Simulation summary

We ran SCAN+rVV10 on HfSiO4 (space group F-43m) (+1.2% uniaxial strain along [110]) and found that its energy relative to the unstrained cell is 0.732 meV/atom and its uniaxial stress, positive in tension is 0.807 GPa.